DFT results

| crystal | symmetry | system | theory | computed bandgap [eV] | lab value |
|---|---|---|---|---|---|
| tetradymite-type Bi2Te2Se | R-3m | +3% uniaxial strain along [1-100] | evGW@r2SCAN | 0.51 | unstrained Bi2Te2Se (R-3m): band gap 0.3 eV |
| Ca2AuGa | #225 | - | PBEsol | 0.00 | - |